aluminum oxide (Al2O3), recoiling Al atom, corundum structure, PKA coordinated by 6 O, 190-atom supercell at 0 K, recoil direction [1 -0.81 -0.19 -0.49], 39° from the direction to a bonded neighbor, impact parameter 0.7 Å with the Al atom 3.1 Å ahead, single trajectory, PKA energy 56.3 eV by r2SCAN molecular dynamics => t(E_pot,max) 66.6 fs, displacement of the primary knock-on atom from its lattice site at maximum potential energy 3.41 Å, Al–Al distance of closest approach in the simulation cell 1.57 Å, minimum Al–O distance reached in the cell 1.31 Å, O–O distance of closest approach in the simulation cell 1.87 Å
carbon (C) [Fd-3m, no. 227], recoiling C atom, one simulation of a primary knock-on atom with 4 bonds to carbon, 0 K cell of 184 atoms, launched with 32.6 eV roughly 3° off [-1-1-1] and 69° from head-on toward a bonded neighbor, launch line passing 0.2 Å from the carbon atom 4.6 Å ahead by r2SCAN molecular dynamics => t(E_pot,max) 25.3 fs, displacement of the primary knock-on atom from its lattice site at maximum potential energy 2.68 Å, C–C distance of closest approach in the simulation cell 1.23 Å
silicon (Si) [Fd-3m, no. 227], recoiling Si atom, single 20.6 eV recoil along [0.72 1 0.27] in a 144-atom cell at 0 K, 4-fold Si coordination, launched 24° from the vector to a bonded neighbour, initial line of flight passing 1.0 Å from the Si atom 2.1 Å ahead by r2SCAN molecular dynamics => t(E_pot,max) 100.5 fs, displacement of the primary knock-on atom from its lattice site at maximum potential energy 2.67 Å, Si–Si distance of closest approach in the simulation cell 1.63 Å
silicon nitride (Si3N4), recoiling N atom, β-Si3N4, PKA off the threefold axes and bonded to 3 Si, 182-atom supercell, 0 K, recoil direction [-0.28 -0.4 0.68 1], 27° from the direction to a bonded neighbor, impact parameter 0.5 Å with the N atom 2.8 Å ahead, single trajectory, PKA energy 27.1 eV by r2SCAN molecular dynamics => t(E_pot,max) 45.1 fs, displacement of the primary knock-on atom from its lattice site at maximum potential energy 3.96 Å, N–N distance of closest approach in the simulation cell 1.37 Å, minimum N–Si distance reached in the cell 1.20 Å, Si–Si distance of closest approach in the simulation cell 2.29 Å
magnesium oxide (MgO) [Fm-3m, no. 225], recoiling O atom, one simulation of a primary knock-on atom with 6 bonds to magnesium, 0 K cell of 184 atoms, launched with 106 eV roughly 3° off [100] and 3° from head-on toward a bonded neighbor, launch line passing 0.1 Å from the magnesium atom 2.1 Å ahead by r2SCAN molecular dynamics => t(E_pot,max) 4.6 fs, displacement of the primary knock-on atom from its lattice site at maximum potential energy 1.41 Å, Mg–Mg distance of closest approach in the simulation cell 1.66 Å, minimum Mg–O distance reached in the cell 0.82 Å, O–O distance of closest approach in the simulation cell 1.72 Å
gallium nitride (GaN) [P6_3mc, no. 186], recoiling Ga atom, WZ, PKA coordinated by 4 N, 192 atoms, 0 K, recoil ≈3° off a bond axis and away from that neighbor, 67° to a PKA→bonded neighbor vector, 72° to c, impact parameter b = 1.3 Å for Ga 4.3 Å downrange, single run, E_PKA = 24.8 eV by r2SCAN molecular dynamics => t(E_pot,max) 95.7 fs, displacement of the primary knock-on atom from its lattice site at maximum potential energy 3.40 Å, Ga–Ga distance of closest approach in the simulation cell 1.92 Å, minimum Ga–N distance reached in the cell 1.69 Å, N–N distance of closest approach in the simulation cell 2.72 Å
hafnia (HfO2), recoiling Hf atom, monoclinic baddeleyite structure, axes a < b < c, β = 99°, bonded to 7 O, 192-atom cell at 0 K, kicked along [1 0.27 -0.19], 39° from pointing at a bonded neighbour, on a line that passes 0.9 Å from the O atom 4.3 Å ahead, one trajectory after a recoil of 11.9 eV by r2SCAN molecular dynamics (remark: may be off, as a trajectory didn't conserve energy well) => t(E_pot,max) 100.9 fs, displacement of the primary knock-on atom from its lattice site at maximum potential energy 1.65 Å, Hf–Hf distance of closest approach in the simulation cell 2.91 Å, minimum Hf–O distance reached in the cell 1.78 Å, O–O distance of closest approach in the simulation cell 2.20 Å
gallium arsenide (GaAs) [F-43m, no. 216], recoiling As atom, single 14.3 eV recoil along [1 0.08 0.09] in a 144-atom cell at 0 K, 4-fold Ga coordination, launched 55° from the vector to a bonded neighbour, initial line of flight passing 1.5 Å from the Ga atom 4.5 Å ahead by r2SCAN molecular dynamics => t(E_pot,max) 166.3 fs, displacement of the primary knock-on atom from its lattice site at maximum potential energy 3.75 Å, As–As distance of closest approach in the simulation cell 2.14 Å, minimum As–Ga distance reached in the cell 2.05 Å, Ga–Ga distance of closest approach in the simulation cell 2.23 Å
silicon carbide (SiC) [F-43m, no. 216], recoiling C atom, single 39.1 eV recoil along [0.32 -0.48 1] in a 184-atom cell at 0 K, 4-fold Si coordination, launched 26° from the vector to a bonded neighbour, initial line of flight passing 0.8 Å from the Si atom 1.7 Å ahead by r2SCAN molecular dynamics => t(E_pot,max) 53.6 fs, displacement of the primary knock-on atom from its lattice site at maximum potential energy 4.57 Å, C–C distance of closest approach in the simulation cell 1.19 Å, minimum C–Si distance reached in the cell 1.18 Å, Si–Si distance of closest approach in the simulation cell 1.96 Å
SiO2, recoiling Si atom, α-quartz structure, bonded to 4 O, 180-atom cell at 0 K, kicked about 3° off the line of one of its bonds, towards that neighbour, 3° from pointing at a bonded neighbour, 109° from the c axis, on a line that passes 0.1 Å from the O atom 1.6 Å ahead, one trajectory after a recoil of 29.7 eV by r2SCAN molecular dynamics => t(E_pot,max) 56.7 fs, displacement of the primary knock-on atom from its lattice site at maximum potential energy 0.60 Å, O–O distance of closest approach in the simulation cell 1.74 Å, minimum O–Si distance reached in the cell 1.14 Å, Si–Si distance of closest approach in the simulation cell 2.41 Å